First-principles data

- HfInF₅ [Imm2]: r²SCAN+SOC ΔEf -3.35 eV per atom
- ScYSe₂O₆F₂ [Pm]: DFT-r2SCAN ΔEf -2.51 eV per atom
- NaKPH [P3m1]: DFT-HSE06 ΔEf -0.36 eV per atom
- La2IrCuC [P4/mmm]: r²SCAN+rVV10 ΔEf -0.41 eV per atom
- Ni₂ScCaAs₂ [P-3m1]: PET-OMat-S (machine-learned potential) ΔEf -0.89 eV per atom
- Sc6Cr2InS3 [C2/m]: DFT (LDA) (remark: not the ground state; doubtful: it includes the strain energy of another functional's geometry) ΔEf -0.76 eV per atom
- Ti2Sn [P63/mmc]: vdW-DF3-opt2 ΔEf -0.35 eV per atom
- Au₃Na₂KSbP [R3m]: WC ΔEf -0.40 eV per atom
- SnAl₂Ni₃ [P-3m1]: DFT-HSE06 ΔEf -0.50 eV per atom
- Na2Li2BaP2 [R-3m]: DFT-PBEsol ΔEf -0.68 eV per atom
- tetragonal WBaO₄: DFT-PBEsol ΔEf -2.70 eV per atom [expt.: formation enthalpy -1634 kJ/mol (tetragonal)]
- AlZrC [P4/nmm]: DFT-PBEsol ΔEf -0.58 eV per atom
- Sn₂TiS₆ [P-31m]: DFT (LDA) (remark: doubtful: it includes the strain energy of another functional's geometry) ΔEf -0.74 eV per atom
- HfPdCu [I4mm]: optPBE-vdW ΔEf -0.54 eV per atom
- Al₄NPAs₂ [P-42m]: r²SCAN+D3(BJ) ΔEf -0.68 eV per atom
- Sn₂Zn₂Se₃Te [Cm]: DFT-r2SCAN ΔEf -0.45 eV per atom
- Zn₃Hg₂S₂Te₃ [Imm2]: r²SCAN+SOC ΔEf -0.48 eV per atom
- Ga₃B₂Sb₅ [Imm2]: DFT-PBEsol ΔEf 0.17 eV per atom
- PtRu₄Hf [F-43m]: DFT-HSE06 ΔEf 0.00 eV per atom
- Au₂K₂RbCsSb₂ [Pm]: MACE-MPA-0 (machine-learned potential) ΔEf -0.50 eV per atom
- HgSb2S4 [C2/m]: PET-OMat-S+D3(BJ) (machine-learned potential) ΔEf -0.34 eV per atom
- Zr₂CaTeO₈ [Cmmm]: r²SCAN+rVV10 ΔEf -2.85 eV per atom
- InZnCa₄ [P4/mmm]: DFT-HSE06 (remark: doubtful: it includes the strain energy of another functional's geometry) ΔEf -0.23 eV per atom
- Zn₂Rh₃Sb [P-3m1]: OFR2 ΔEf -0.41 eV per atom
- BiZrSc [I4/mmm]: DFT-HSE06 ΔEf -0.59 eV per atom
- Ga₂Al₂Sb₃P [Cmm2]: r²SCAN+rVV10 ΔEf -0.26 eV per atom
- LaRhP [I41md]: DFT-PBEsol ΔEf -1.29 eV per atom
- Zr₄Si₃GeTe₂Se₂ [Fmm2]: DFT-PBEsol ΔEf -1.01 eV per atom
- ZnTi₂ [P6₃/mmc]: AM05 ΔEf -0.10 eV per atom
- Cd5SSe2Te2 [I4mm]: DFT-HSE06 (remark: doubtful: it includes the strain energy of another functional's geometry) ΔEf -0.49 eV per atom
- Y₃MgO [Pmmm]: SevenNet-l3i5 (machine-learned potential) ΔEf -1.19 eV per atom
- CdSrO₂ [R-3m]: DFT-r2SCAN ΔEf -2.12 eV per atom